{"formula": "amorphous InGaZnO4 quenched at 3 K/ps", "case": "In atom (bonded to 6 O; to 5 O without the defect; 3.59 Å from the defect) at interstitial H (charge -1; as a hydroxyl; nearest metals Ga at 2.4 Å, Zn at 2.5 Å, Ga at 2.5 Å, Zn at 2.7 Å and Zn at 2.8 Å)", "xc": "r2SCAN", "remark": "such values missed their lab check, which had only other elements; a learned potential made the glass; it may ionize in a larger cell; metals trap two of the electrons, and in HSE06 such forms are almost never as stable as charge +1; includes a lasting rearrangement of the glass", "nuclear quadrupole interaction constant C_Q(¹¹⁵In) [MHz]": -353, "asymmetry parameter η of the electric field gradient tensor": 0.56}
{"formula": "amorphous In-Ga-O with In:Ga = 3:1", "case": "In atom (bonded to 5 O; 3.79 Å from the defect) at interstitial H (charge +1; as a hydroxyl; nearest metals Ga at 2.5 Å, In at 2.7 Å, Ga at 2.9 Å, Ga at 3.2 Å and In at 3.2 Å)", "xc": "HSE06 on r2SCAN geometries", "remark": "such values missed their lab check, which had only other elements; a learned potential made the glass", "nuclear quadrupole interaction constant C_Q(¹¹⁵In) [MHz]": -172}
{"formula": "In-Ga-Zn oxide (amorphous, 2:1:1 metal atomic ratio)", "case": "In atom (bonded to 6 O at 2.14 to 2.28 Å), defect-free quenched configuration #5", "xc": "HSE06 on r2SCAN geometries", "remark": "such values missed their lab check, which had only other elements; a learned potential made the glass", "nuclear quadrupole interaction constant C_Q(¹¹⁵In) [MHz]": 150}
{"formula": "In-Ga-Zn oxide (amorphous, 4:2:3 metal atomic ratio)", "case": "In atom (bonded to 6 O at 2.04 to 2.49 Å), defect-free quenched configuration #1", "xc": "HSE06 on r2SCAN geometries", "remark": "such values missed their lab check, which had only other elements; a learned potential made the glass", "nuclear quadrupole interaction constant C_Q(¹¹⁵In) [MHz]": -223}
{"formula": "In-Ga-Zn oxide (amorphous, 3:1:2 metal atomic ratio)", "case": "In atom (bonded to 5 O at 2.09 to 2.34 Å), defect-free quenched configuration #5", "xc": "r2SCAN", "remark": "such values missed their lab check, which had only other elements; a learned potential made the glass; the sign means little, as η is near 1", "nuclear quadrupole interaction constant C_Q(¹¹⁵In) [MHz]": 172, "asymmetry parameter η of the electric field gradient tensor": 0.90}
{"formula": "amorphous In-Ga oxide (In:Ga = 1:1)", "case": "In atom (bonded to 6 O at 2.07 to 2.22 Å), defect-free, quenched sample 3", "xc": "r2SCAN with semicore states", "remark": "such values missed their lab check, which had only other elements; a learned potential made the glass", "nuclear quadrupole interaction constant C_Q(¹¹⁵In) [MHz]": 173}
{"formula": "glassy In2O3", "case": "In atom (bonded to 5 O; to 6 O without the defect; 2.74 Å from the defect) at an O vacancy (charge +2; the missing O was bonded to 4 In; nearest metals In at 2.1 Å, In at 2.2 Å, In at 2.3 Å, In at 2.7 Å and In at 3.5 Å)", "xc": "r2SCAN", "remark": "such values missed their lab check, which had only other elements; a learned potential made the glass; the structure isn't a minimum in HSE06; includes a lasting rearrangement of the glass", "nuclear quadrupole interaction constant C_Q(¹¹⁵In) [MHz]": 240, "asymmetry parameter η of the electric field gradient tensor": 0.45}